Simulation summary

1. Cu(100), with half a layer of Cl in fourfold hollows (c(2×2)), reaction Cl* + BuSH → SBu* + HCl (BuSH = butanethiol), 1.01 nm² supercell: optB88-vdW//r2SCAN+rVV10 (remark: r2SCAN+rVV10 missed its lab check on barriers) barrier height measured from the adsorbed state 1.19 eV, transition-state energy relative to the separated reactants 0.66 eV
2. α-cristobalite SiO2(101) with 4.9 single silanols per nm², reaction O-SiH3* + N2O → O-SiH2(OH)* + N2 (oxidant's insertion; following O-H* + SiH3(NiPr2) → O-SiH3* + HNiPr2; the grafted Si is bonded to one O of the surface), 1.63 nm² cell: ωB97M-V//r2SCAN+rVV10 (remark: not checked against measurements) ΔE‡ (from the adsorbed state) 2.13 eV, transition-state energy relative to the separated reactants 1.84 eV, reverse barrier from the adsorbed products 6.66 eV, maximum uphill energy along the full pathway through desorption, from any state to any later one 2.13 eV
3. bare β-Si3N4(10-10), etch step HCl(g) → Cl (on 1 Si) + H (on 1 N) (HCl splitting its H-Cl bond, starting over Si and N), 1.32 nm² cell: RPBE//r2SCAN+rVV10 (remark: not checked against measurements; a barrierless path may exist) barrier height ΔE‡ above the adsorbed pre-reaction complex 0.11 eV, transition-state energy relative to the separated reactants -0.17 eV
4. amorphous Al2O3 with 7.2 OH per nm², reaction AcOH → OAc* + H* (by O-H scission; AcOH = acetic acid), 1.11 nm² cell: optB88-vdW//r2SCAN+rVV10 (remark: r2SCAN+rVV10 missed its lab check on barriers; includes a surface proton's move; one patch of a glass that a learned potential made; the slab has a lower form) barrier height measured from the adsorbed state 0.32 eV
5. otherwise hydrogen-terminated Ge(001) 2x1 surface, reaction Si2H6(g) → SiH3* + SiH3* (dissociative adsorption) at the two atoms of one dimer (bare Ge and bare Ge), 2.56 nm² surface cell: rev-vdW-DF2//r2SCAN+rVV10 (remark: r2SCAN+rVV10 missed its lab check on barriers) ΔE‡ (from the adsorbed state) 0.38 eV, transition-state energy relative to the separated reactants -0.02 eV, energy barrier of the reverse step 1.72 eV, ΔE‡_overall, largest rise from any state to a subsequent one 0.38 eV
6. Si(100)-2×1 covered by NH2 and H (one each per dimer), same-side NH2 arrangement along the dimer row, reaction N-H* + Hf(NEtMe)4 → N-Hf(NEtMe)3* + HNEtMe (first ligand exchange), 1.18 nm² surface cell: ωB97M-V//r2SCAN+rVV10 (remark: r2SCAN+rVV10 missed its lab check on barriers; crowded by its periodic images) ΔE‡ (from the adsorbed state) 0.49 eV, transition-state energy relative to the separated reactants -0.58 eV, reverse barrier from the adsorbed products 0.71 eV
7. W native oxide, modeled as a-WO3 with 4.1 OH/nm², reaction O-H* + Ru(acac)3 → O-Ru(acac)2* + Hacac (Ru(acac)3 = tris(acetylacetonato)ruthenium), 1.46 nm² supercell: HSE06-D3(BJ)//r2SCAN+rVV10 (remark: r2SCAN+rVV10 missed its lab check on barriers; a higher saddle may lie on the way; an unconfirmed saddle; one patch of a glass that a learned potential made) barrier height measured from the adsorbed state 0.49 eV, transition-state energy relative to the separated reactants -0.97 eV
8. Ru(0001) clean surface, reaction C5H5* + H* → CpH (ligand's removal by adsorbed hydrogen; following CpH → C5H5* + H*), 1.01 nm² surface cell: RPBE//r2SCAN+rVV10 (remark: not checked against measurements) ΔE‡ 0.79 eV, reverse barrier from the adsorbed products 0.31 eV, maximum uphill energy along the full pathway through desorption, from any state to any later one 1.27 eV
9. hydroxylated MgO(111) with 13.1 bridging OH groups nm⁻², reaction OH* + aniline → NHPh* + H2O (surface group's replacement), 0.91 nm² surface cell: r2SCAN+rVV10 (remark: not checked against measurements; a lower path may exist; the product isn't quite the equation's) ΔE‡ (from the adsorbed state) 2.64 eV, transition-state energy relative to the separated reactants 2.05 eV, reverse barrier from the adsorbed products 0.13 eV
10. organosilicate glass (SiCOH) with CH2 as a quarter of its bridges (modelled as Si32C16O48H32), reaction Si-C + H2O → Si-OH + H-C of one molecule with one Si-C bond, at the bond with the lowest transition state found: r2SCAN on r2SCAN+rVV10 geometries (remark: barely checked against measurements; the glass is a bond-switching model; probably about 0.2 eV too low, to judge by coupled cluster on molecules) E_a (from the molecule's lowest state next to the bond) 2.02 eV
11. Ir(111) clean surface, reaction AlCl3 → AlCl2* + Cl* (dissociative adsorption), 1.02 nm² surface cell: r2SCAN+rVV10 (remark: this method missed its lab check on barriers) ΔE‡ (from the adsorbed state) 0.34 eV, transition-state energy relative to the separated reactants -1.92 eV, energy barrier of the reverse step 0.13 eV
12. a-Ta2O5 (4.7 OH/nm²) bearing O-MoO2Cl* from O-H* + MoO2Cl2 → O-MoO2Cl* + HCl, reaction MoO2Cl* + H2 → MoHOCl(OH)*, 1.27 nm² supercell: optB88-vdW//r2SCAN+rVV10 (remark: not checked against measurements; one patch of a glass that a learned potential made; the adsorbed and transition states count from slightly different forms of the surface; the precursor's own reaction is doubtful; the reference surface relaxed to a lower form; the slab has a lower form) barrier height measured from the adsorbed state 1.63 eV
13. otherwise clean GaN(10-10), strained by −3.0% in its plane, reaction H* + H* → H2(g) (recombinative desorption) at two bonded surface atoms (Ga-H and N-H), 1.24 nm² cell: rev-vdW-DF2//r2SCAN+rVV10 (remark: r2SCAN+rVV10 missed its lab check on barriers) ΔE‡ 2.49 eV, reverse barrier from the adsorbed products 0.80 eV
14. hydroxylated anatase TiO2(001), with 4.7 terminal OH per nm², etch step HCl(g) → Cl (on 1 Ti) + H (on 1 O) (HCl splitting its H-Cl bond, starting over Ti and O), 1.28 nm² cell: rev-vdW-DF2//r2SCAN+rVV10 (remark: not checked against measurements) barrier height measured from the adsorbed state 0.23 eV, transition-state energy relative to the separated reactants 0.00 eV, E_b,rev 0.30 eV, max_(i<j) (E_j − E_i) along the reaction path 0.23 eV
15. clean (100)-oriented TiN surface, reaction [C2H3O2]* + Mo(C6H6)2 → [C2H3O2]Mo(C6H6)* + C6H6 at a full inhibitor layer of acetic acid (bound by AcOH → C2H3O2* + ½ H2; 5.6 per nm²), less one molecule per cell,, 1.78 nm² supercell: rev-vdW-DF2//r2SCAN+rVV10 (remark: not checked against measurements; from a constrained structure, not a true saddle) barrier height measured from the adsorbed state 3.62 eV
16. hydrogenated amorphous silicon, with 10% H (modelled as H12Si108), reaction Si-H + HF → Si-F + H2 of one molecule with one Si-H bond, at one 1.5 Å bond picked as typical, with the attacked Si bonded to H at 1.50, Si at 2.30, Si at 2.30 and Si at 2.36 Å, and the leaving H to 1 Si: PBE0-D3(BJ) on r2SCAN+rVV10 geometries (remark: barely checked against measurements; a learned potential made the glass; probably about 0.2 eV too low, to judge by coupled cluster on molecules) E_a (from the molecule's lowest state next to the bond) 1.71 eV
17. hydroxylated m-ZrO2(-111) with 4.5 bridging OH groups per nm², reaction O-H* + (O)2Zr(NMe2)2* → (O)3Zr(NMe2)* + HNMe2 (later ligand exchange; following O-H* + Zr(NMe2)4 → O-Zr(NMe2)3* + HNMe2 and then O-H* + O-Zr(NMe2)3* → (O)2Zr(NMe2)2* + HNMe2; the grafted Zr is bonded to four O of the surface), 1.33 nm² surface cell: RPBE//r2SCAN+rVV10 (remark: r2SCAN+rVV10 missed its lab check on barriers; may be largely strain) activation energy referenced to an intermediate 0.77 eV, reverse barrier from the adsorbed products 0.59 eV, maximum uphill energy along the full pathway through desorption, from any state to any later one 1.09 eV
18. uncovered AlN (10-10) crystal face, etch step CHF3(g) → CF2 (near the surface, with no covalent bond to it) + F (on 1 Al) + H (on 1 N) (CHF3 breaking its C-F bond), 0.93 nm² surface cell: r2SCAN+rVV10 (remark: not checked against measurements) barrier height ΔE‡ above the adsorbed pre-reaction complex 0.40 eV, transition-state energy relative to the separated reactants -0.42 eV, E_a (reverse) 0.88 eV
19. fluorinated (-111) facet of m-HfO2 carrying 18.3 F per square nanometre, ligand transfer F* + HCOOH → HCOO* + HF, which hands HCOO to a top Hf atom (originally bonded to 5 F and 3 O), 1.31 nm² surface cell: HSE06-D3(BJ)//r2SCAN+rVV10 (remark: r2SCAN+rVV10 missed its lab check on barriers; the saddle may be that of another motion; the starting site has a lower form; the surface is metastable, as it has a lower form) barrier height measured from the adsorbed state 1.44 eV, transition-state energy relative to the separated reactants 0.19 eV, reverse barrier from the adsorbed products 0.07 eV
20. clean InAs(110), reaction Bi (adatom) + As (top layer) → Bi (top layer) + As (adatom) (an adatom's exchange into the top layer), 1.57 nm² cell: r2SCAN+rVV10 (remark: not checked against measurements; a lower path may exist) ΔE‡ 1.16 eV, energy barrier of the reverse step 0.56 eV
21. Si(110) surface with all other surface sites capped by H, reaction GeH4(g) → GeH3* + H* (dissociative adsorption; GeH3 goes to the Si atom and H to the Ge atom) at two bonded surface atoms (bare Si and bare Ge), 1.25 nm² surface cell: HSE06-D3(BJ)//r2SCAN+rVV10 with a ωB97M-V cluster correction (remark: r2SCAN+rVV10 missed its lab check on barriers; a lower path may exist; one fragment hasn't reached its own site) ΔE‡ (from the adsorbed state) 0.69 eV, transition-state energy relative to the separated reactants 0.29 eV, ΔE‡_overall, largest rise from any state to a subsequent one 0.69 eV
22. clean W(110) surface, reaction WCl5 → WCl5* (between the inhibitors) at a full inhibitor layer of bis(dimethylamino)dimethylsilane (bound by SiMe2(NMe2)2 → SiC4H12N* + C2H6N*; 1.3 per nm²), 1.48 nm² supercell: optB88-vdW//r2SCAN+rVV10 (remark: not checked against measurements; the adsorbed precursor is ionized, so this holds only at about one per cell; the top may be a constrained point on the way into the layer) barrier height measured from the adsorbed state 0.36 eV
23. amorphous InGaZnO4 with 6.9 OH per nm², reaction O-H* + O-SiH2(NHtBu)* → (O)2SiH2* + tBuNH2 (later ligand exchange; following O-H* + SiH2(NHtBu)2 → O-SiH2(NHtBu)* + tBuNH2; the grafted Si is bonded to one O of the surface), 1.16 nm² cell: HSE06-D3(BJ)//r2SCAN+rVV10 (remark: r2SCAN+rVV10 missed its lab check on barriers; may be largely strain; one patch of a glass that a learned potential made; the saddle covers only part of the step) ΔE‡ 0.66 eV, reverse barrier from the adsorbed products 0.06 eV
24. bilayer-stepped 4H-SiC(000-1), otherwise H-saturated, reaction NH2* → NH* + H* (decomposition of an adsorbed fragment; the group's H moves to a surface Si atom that is two bonds from its site) at two neighbouring atoms of a step's edge (Si-NH2 and bare Si), 2.62 nm² surface cell: rev-vdW-DF2//r2SCAN+rVV10 (remark: r2SCAN+rVV10 missed its lab check on barriers) ΔE‡ 1.62 eV, energy barrier of the reverse step 0.62 eV